Crystal	Symmetry	System	Theory	Remark	Result
LaCu3O4	Pm-3n	Zn substituting for Cu, 1 in 12	r²SCAN+rVV10	-	ΔE_sub -0.95 eV
CaHfSiO5	C2/c	-	HSE06	-	calculated widest band gap in the vicinity of the Fermi level 6.676 eV; calculated gap between the highest occupied and lowest unoccupied levels 6.676 eV
cobalt tungsten silicide (Co2WSi2)	I4/mmm	-	HSE06	-	calculated E_gap 0.00 eV
ordered Al0.5Ga1.5Ge2O7	P1	-	TPSS	doubtful: it includes the strain energy of another functional's geometry	formation energy from the elements -1.84 eV per atom
Zr8Au intermetallic	I4/mmm	(100) surface plane, 9.6 Å film	HSE06	-	calculated E_gap 0.00 eV
yttrium aluminum niobium oxide (YAlNb2O8)	C2	-	PBEsol	-	Hill shear modulus 72.71 GPa; E_VRH 194.7 GPa; maximum phonon frequency at Γ (simulation cell) 786.0 cm-1; isotropic Poisson ratio (VRH) 0.339; longitudinal acoustic velocity (polycrystalline average) 7.334 km/s; isotropic aggregate VS 3.618 km/s
Ra2AsI	R-3m	-	LDA	-	calculated Eg^dir 1.193 eV
vanadium carbide (V3C2)	R-3c	neutral hydrogen at an interstitial site, 40-atom cell, V-rich	MACE-MPA-0 (machine-learned potential)	-	formation enthalpy -0.34 eV
rubidium cadmium indium chloride (RbCdInCl6)	P312	(11-20) surface plane, 6.7 Å film	PBEsol	-	electron affinity χ 4.12 eV
BaAg2Al2	I4/mmm	-	LDA	-	DOS within ~0.2 eV of EF 0.575 states/eV per atom
vanadium nickel silicide (V3Ni4Si4)	Immm	substitutional germanium on the silicon site (8-fold site), 1 in 12	PBEsol	doubtful	net spin magnetization integrated over the cell 2.123 μB
ordered BaAl2Si1.5Ge0.5	C222	substitutional antimony on the silicon site (5-fold site), 1 in 9	rev-vdW-DF2	-	DOS within ~0.4 eV of EF 0.366 states/eV per atom
Sr2Cu3Se2O2	I4/mmm	neutral native selenium interstitial, 36-atom cell	HSE12	doubtful: a missing or small moment may come from starting with too little spin, or none	DOS within ~0.4 eV of EF 0.204 states/eV per atom
francium magnesium fluoride (Fr2MgF4)	I4/mmm	(100) surface plane, 10.5 Å film	PET-MAD-S 1.6 (machine-learned potential)	-	E_surf 0.35 J m⁻²
barium titanium sulfide (BaTi4S8)	R-3m	-	r²SCAN+D3(BJ)-ATM	-	formation energy from the elements -1.81 eV per atom
TiCrIrZn intermetallic	F-43m	(110) surface plane, 8.5 Å film	LDA	-	DOS within ~0.2 eV of EF 0.817 states/eV per atom; spin polarization near EF -14.17 %; max. atomic spin moment ms 2.978 μB